DFT results

SrAgSbTe3 (space group P21/m) by r²SCAN+rVV10 -> band center ε_5s − E_VBM of occupied Te states -10.97 eV, tellurium 5p occupation number per atom 4.7, band center ε_5p − E_VBM of occupied Te states -2.38 eV
NbTeBr3 (space group #13) by r²SCAN+rVV10 -> band center ε_4p − E_VBM of occupied Br states -3.09 eV